Calculated properties

Task: estimate the DFT-r2SCAN result for orthorhombic ZnIr<sub>3</sub>Y<sub>3</sub> (Cmcm).
Answer: states at the Fermi level 0.54 per eV per atom

Q: What does r²SCAN+U give for Sr8MgMn6O20 (P1)?
A: The energy above hull is 72 meV/atom and the density is 5.06 g/cm³.

Task: estimate the DFT-HSE06 result for monoclinic cyanuric chloride (C2/c).
Answer: calculated band gap 5.22 eV

Q: What does r²SCAN+U+rVV10 give for monoclinic CrCs<sub>2</sub>Cl<sub>4</sub>F<sub>2</sub> (C2/m)?
A: The field gradient Vzz (Cs) is 4.51 ×10²¹ V/m², the field gradient's asymmetry (Cs) is 0.80, the quadrupole coupling size (Cs) is 0.374 MHz, the highest NQR line (Cs) is 0.075 MHz, the field gradient Vzz (Cr) is 8.76 ×10²¹ V/m² and the field gradient's asymmetry (Cr) is 0.54.

Q: What does r²SCAN+rVV10 shifted to the HSE06 gap give for monoclinic Tl<sub>2</sub>NaK<sub>3</sub>Cl<sub>6</sub> (C2/m)?
A: The refractive index at long wavelengths is 1.74, the electronic permittivity is 3.04, the refractive index at 589 nm is 1.78, the birefringence at long wavelengths is 0.010, the birefringence at 589 nm is 0.010 and the Abbe number is 29.

Q: What does DFT-r2SCAN give for cubic Rh<sub>2</sub>Mo<sub>3</sub>N (P4<sub>1</sub>32)?
A: The nearest neighbours (Mo–N) is 2.13 Å and the nearest neighbours (Rh–Rh) is 2.56 Å.

Task: estimate the r²SCAN+rVV10 result for trigonal PaGaLiCl<sub>6</sub> (P-31c).
Answer: sizes of spin moments (with spin-orbit coupling, Pa) 0.86 μB and net spin moment (with spin-orbit coupling) 0.93 μB per formula unit

Task: estimate the DFT-r2SCAN result for orthorhombic Ga<sub>2</sub>Ag<sub>3</sub> (Pnma).
Answer: calculated band gap 0.00 eV